Calculated properties

Y4HfZrN6 (C2/m), -1.2% biaxial strain in the (001) plane; r2SCAN; longest N–X distance (X = first-shell neighbor) 2.465 Å; out-of-plane strain ε⊥ for the (001) orientation 0.644 %
AlBN2 (Pmn21), at 16 GPa; r2SCAN; longest N–X distance (X = first-shell neighbor) 1.842 Å; volume change -5.426 %
Y2ScInN4 (Cmmm), (001)-plane biaxial strain: -1.2%; r2SCAN; longest N–X distance (X = first-shell neighbor) 2.451 Å; out-of-plane strain ε⊥ for the (001) orientation 0.635 %
Sc2ZrN3 (Immm), -1.5% uniaxial strain along [010]; r2SCAN; longest N–X distance (X = first-shell neighbor) 2.281 Å; mean lateral strain ε_lat 0.298 %
Mo3WN2 (Pmm2), uniaxial [001] strain of -1%; r2SCAN; longest N–X distance (X = first-shell neighbor) 2.224 Å; mean lateral strain ε_lat 0.276 %
ScGaAlN3 (Imm2), under 7.5 GPa pressure; PBEsol; longest N–X distance (X = first-shell neighbor) 2.165 Å; volume change -3.053 %
Mg2PN3 (Cmc21), (100)-plane biaxial strain: +2%; r2SCAN; longest N–X distance (X = first-shell neighbor) 1.707 Å; out-of-plane strain ε⊥ for the (100) orientation -1.237 %
BAl2N3 (Cc), (100)-plane biaxial strain: +2%; r2SCAN; longest N–X distance (X = first-shell neighbor) 1.917 Å; out-of-plane strain ε⊥ for the (100) orientation -0.657 %
trigonal silver fulminate (AgNCO) (R-3), under 4 GPa pressure; r2SCAN (remark: doubtful: two programs disagree under PBEsol); longest N–X distance (X = first-shell neighbor) 1.234 Å
Hf2ZrTi3N6 (C2/m), under 6 GPa pressure; r2SCAN; longest N–X distance (X = first-shell neighbor) 2.242 Å; volume change -2.091 %
α-NSe, under 2 GPa pressure; r²SCAN+D3(BJ); longest N–X distance (X = first-shell neighbor) 1.791 Å; volume change -9.556 %
ScInGa2N4 (P2/m), +1% uniaxial strain along [001]; r2SCAN; longest N–X distance (X = first-shell neighbor) 2.293 Å; mean lateral strain ε_lat -0.269 %
γ-triphosphorus pentanitride; r2SCAN; longest N–X distance (X = first-shell neighbor) 1.741 Å
Sc3InN4 (Cmmm), (001)-plane biaxial strain: +4.5%; r2SCAN; longest N–X distance (X = first-shell neighbor) 2.451 Å; out-of-plane strain ε⊥ for the (001) orientation -1.825 %
Al4NP3 (Amm2), (001)-plane biaxial strain: +0.75%; PBEsol; longest N–X distance (X = first-shell neighbor) 2.121 Å; out-of-plane strain ε⊥ for the (001) orientation -0.907 %
YScIn2N4 (P2/m), -1.2% biaxial strain in the (001) plane; r2SCAN; longest N–X distance (X = first-shell neighbor) 2.371 Å; out-of-plane strain ε⊥ for the (001) orientation 0.607 %
FeN4 (iron tetranitride) (P-1); r2SCAN; longest N–X distance (X = first-shell neighbor) 1.487 Å
N (C2/c), -2% uniaxial strain along [001]; rev-vdW-DF2; longest N–X distance (X = first-shell neighbor) 1.108 Å; mean lateral strain ε_lat 0.808 %
Mg2ZnC3N6 (C2/m), under 8 GPa pressure; r2SCAN; longest N–X distance (X = first-shell neighbor) 1.218 Å; volume change -7.639 %
GaAl3N3As (Cm), at 4 GPa; r2SCAN; longest N–X distance (X = first-shell neighbor) 2.104 Å; volume change -2.722 %
RuNO2F6 (Cmmm), under 3 GPa pressure; r²SCAN+D3(BJ); longest N–X distance (X = first-shell neighbor) 1.113 Å; volume change -9.994 %
Sc6AlN7 (Immm), -0.8% biaxial strain in the (001) plane; HSE06; longest N–X distance (X = first-shell neighbor) 2.257 Å; out-of-plane strain ε⊥ for the (001) orientation 0.351 %
Al3NPAs (Imm2), (001)-plane biaxial strain: -3%; r2SCAN; longest N–X distance (X = first-shell neighbor) 2.007 Å; out-of-plane strain ε⊥ for the (001) orientation 3.474 %
Mg2GaPN4 (Pmn21), -0.8% biaxial strain in the (001) plane; r2SCAN; longest N–X distance (X = first-shell neighbor) 1.673 Å; out-of-plane strain ε⊥ for the (001) orientation 0.461 %